Calculated properties

Crystal; Symmetry; System; Theory; Result
Ta2NbB2; Cmmm; (100) surface; r²SCAN; WF 3.62 eV
PtSiS; Pca2_1; temperature: 300; Boltzmann equation in r²SCAN; "isotropic average of the lattice thermal conductivity at room temperature at the r2SCAN level 35.5 W/mK; smallest eigenvalue of the κ_L tensor at room temperature (r2SCAN-BTE) 26.60 W/mK; max/min LTC anisotropy at room temperature (DFT-r2SCAN + BTE) 1.57; average relative linewidth ⟨Γ/ω⟩ at room temperature from the r2SCAN phonon Boltzmann equation 0.23 %; Wigner coherence term as a fraction of the total lattice thermal conductivity at room temperature (r2SCAN, Boltzmann transport) 0.15 %"